Tl2UV2S6 (C2/m, No. 12) by r2SCAN shifted to the HSE06 gap -> long-wavelength limit of the optical refractive index n∞ 3.28, optical dielectric constant 10.8, n(589 nm) 2.95, optical birefringence (λ → ∞) 1.021, birefringence at 589 nm 0.522, direct absorption edge (α = 1 μm⁻¹) 0.86 eV
Na2Pd3S4 (Fddd, No. 70) by r2SCAN meta-GGA -> E_hull 69 meV per atom, cohesive energy 3.62 eV per atom, calculated density 4.40 g/cc
MnThTe3 (Cmcm, No. 63) by r2SCAN+rVV10 -> band center ε_5s − E_VBM of occupied Te states -11.25 eV, 5p-projected electron count per Te site in the occupied bands 4.6, band center ε_5p − E_VBM of occupied Te states -2.90 eV
CaP2O6 (C2/c, No. 15) by r2SCAN meta-GGA -> E(VB) − E(VB−1) 0.08 eV
Cr2CAs (P63/mmc, No. 194) by r2SCAN meta-GGA -> interband part of Im ε(ω) at a photon energy of 3 eV 17, interband part of Im ε(ω) at a photon energy of 5 eV 11
LaPd3S4 (Pm-3n, No. 223) by r2SCAN meta-GGA -> unscreened Drude plasma frequency ħω_p 2.46 eV, ħω of the lowest plasmon 16.63 eV, solar energy absorption of an opaque layer 62 %, T_vis of a 10 nm film 37 %, average interband contribution to Im(ε) in the 800–2500 nm range 7.4
CaLa2MgFe (P4/mmm, No. 123) by r2SCAN meta-GGA (remark: With all its spins parallel, the crystal lies 14 meV per spin above this order in r2SCAN, which is far less than in the model. So its spins don't follow the model, and none of these values can be relied on) -> mean Fe spin magnetic moment including the spin polarization it induces 1.02 μB
Ba2CaIn2As4 (C2/m, No. 12) by r2SCAN+rVV10 -> b-axis electron effective mass 0.14 m_e, me* (25° from c*) 0.32 m_e, electron effective mass along a direction 3° from [10−1] 1.5 m_e
La3Zn9Al2 (Immm, No. 71) by r2SCAN meta-GGA -> N_5d(EF) of La in states/(eV·La atom) 1.14, N_4f(EF) of La in states/(eV·La atom) 0.13, N_3d(EF) of Zn in states/(eV·Zn atom) 0.012, N_3p(EF) of Al in states/(eV·Al atom) 0.38
RhClF8 (P-1, No. 2) by r2SCAN+rVV10 -> 4d-projected electron count per Rh site in the occupied bands 6.3, band center ε_4d − E_VBM of occupied Rh states -4.59 eV, 3p-projected electron count per Cl site in the occupied bands 3.4, band center ε_3p − E_VBM of occupied Cl states -5.61 eV, 2p-projected electron count per F site in the occupied bands 5.4, band center ε_2p − E_VBM of occupied F states -3.73 eV
Hf3CuZn12 (P4/mmm, No. 123) by r2SCAN meta-GGA -> reflectance (λ = 450 nm) 50 %, reflectance (λ = 550 nm) 54 %, reflectance (λ = 633 nm) 64 %, reflectance (λ = 650 nm) 63 %
Tl(SO4)(OH) (P1, No. 1) by r2SCAN meta-GGA -> hole effective mass at 12° from [1−10] 2.3 m_e, hole effective mass at 12° from the c* axis 6.7 m_e, hole effective mass at 6° from [110] 11 m_e
Zr3IrGa5 (P-62m, No. 189) by r2SCAN meta-GGA -> dNN(Ga–Ga) 2.56 Å, Ir–Ga nearest-neighbor distance 2.61 Å, Zr–Ir nearest-neighbor distance 2.74 Å
Sr2PbF6 (Immm, No. 71) by r2SCAN meta-GGA -> E_hull 0.0 meV per atom, cohesive energy 4.98 eV per atom, calculated density 5.53 g/cc, heat of formation with spin-orbit effects included -3.638 eV per atom
NbMoB (Cmcm, No. 63) by r2SCAN meta-GGA -> abs. cross section per particle volume (small sphere in water, 400–700 nm) 9.7 μm²/μm³, abs. cross section per particle volume (small sphere in water, 700–1350 nm) 4.2 μm²/μm³
Ba3Cu4Al4 (I-43m) by r2SCAN meta-GGA -> average net Bader charge per Ba atom 1.12 e, average net Bader charge per Cu atom -1.47 e, average net Bader charge per Al atom 0.62 e
RbAu(SO4)2 (C2/m, No. 12) by r2SCAN + SOC -> spin splitting ΔEVB 0.00 meV, VB spin-splitting coefficient α 0.00 eV Å, CB spin splitting 0.00 meV, coefficient α of the linear-in-k spin splitting in the conduction band 0.00 eV Å
Ni2AuGa (P4/mmm) by r2SCAN meta-GGA -> Re(ε) at 633 nm -8.0, imaginary dielectric function ε2(633 nm) 21
Ca2ScPaS6 (P21/c) by r2SCAN meta-GGA -> mean atoms-in-molecules (AIM) basin volume for Ca 13.9 Å3, mean atoms-in-molecules (AIM) basin volume for Sc 10.1 Å3, mean atoms-in-molecules (AIM) basin volume for Pa 18.4 Å3, mean atoms-in-molecules (AIM) basin volume for S 29.5 Å3
CsRb2Cu3As2 (R-3m, No. 166) by r2SCAN+rVV10 -> E_hull 0.0 meV per atom, cohesive energy 2.99 eV per atom, calculated density 4.94 g/cc
VW5Cr4 (P4/mmm, No. 123) by r2SCAN meta-GGA -> N_3d(EF) of V in states/(eV·V atom) 0.95, N_5d(EF) of W in states/(eV·W atom) 0.25, N_3d(EF) of Cr in states/(eV·Cr atom) 0.61
Ho2Sn2O7 pyrochlore by r2SCAN meta-GGA -> average net Bader charge per Ho atom 2.25 e, average net Bader charge per Sn atom 2.58 e, average net Bader charge per O atom -1.38 e
LiNbO3-type LiUO3 by r2SCAN+U -> 6d-projected electron count per U site in the occupied bands 1.6, band center ε_6d − E_VBM of occupied U states -3.93 eV, 5f-projected electron count per U site in the occupied bands 2.5, band center ε_5f − E_VBM of occupied U states -1.52 eV, 2p-projected electron count per O site in the occupied bands 4.7, band center ε_2p − E_VBM of occupied O states -2.87 eV
RbKCd2P2 (P-3m1) by r2SCAN+rVV10 -> Cd–P nearest-neighbor distance 2.54 Å, K–Cd nearest-neighbor distance 3.51 Å, Rb–P nearest-neighbor distance 3.65 Å